| compound | system | method | remark | result |
|---|---|---|---|---|
| hydroxylated α-cristobalite SiO2(101) (single silanols, 4.9 OH/nm²) | O atom (in a molecule with no bond to the surface; bonded to C; one of 6 alike) of intact adsorbed dicobalt hexacarbonyl tert-butylacetylene, coverage 0.61 per nm² | PBEsol ΔSCF on r2SCAN+rVV10 geometries | its lab check passed, but had no case like this | core-level O 1s binding energy (from the vacuum level of the adsorbate-free surface, calibrated to one measured line) 539.12 eV; core-level O 1s binding-energy shift (relative to the substrate's own line) 1.18 eV |
| adsorbate-free β-Si3N4(0001) | Cl atom (bonded to Si, and to Si of the surface; Cl-Si 2.48 Å, Cl-surface Si 2.08 Å) of intact adsorbed Si2Cl6, coverage 0.67 per nm² | r2SCAN on r2SCAN+rVV10 geometries | the surface is metastable, as it has a lower form; partly dissociated, with a bond stretched by over 18%; at best metastable, as a reacted form is lower | Bader charge of Cl (ground state) -0.72 e; Bader charge of Cl (with the core hole, counting its charge) -0.03 e; adsorbate's gain of Bader electrons with the core hole (which overstates the charge transfer) 0.23 |
| shorted metal-ferroelectric-metal structure of Pca2_1 ZrO2(001) with Mo(110) as top and bottom electrodes | 8 cation planes thick, bcc Mo strained to fit the film, abrupt single-domain model, polarization counted from cubic fluorite, with 1/2 O removed and 1/2 N added for each outermost cation at its top interface, polarized away from the top interface | PBEsol with a finer k-mesh on r2SCAN+rVV10 geometries | the same calculation in HSE06 missed its lab check | electron barrier (interface that the polarization points away from) 1.06 eV; electron barrier (interface that the polarization points toward) 1.16 eV; hole barrier (interface that the polarization points away from) 2.78 eV; hole barrier (interface that the polarization points toward) 2.67 eV |
| bimolecular gas-phase exchange WHBr4 + BH3 → WH2Br3 + BH2Br | - | ωB97X-D3(BJ) (ωB97X-V for some structures) | - | transition-state entropy at 298 K and 1 bar (relative to the separated reactants, doublet path, step 2 of 2) -158.4 J/(mol K); zero-point contribution to the transition-state enthalpy (relative to the separated reactants, doublet path, step 2 of 2) 7.4 kJ/mol |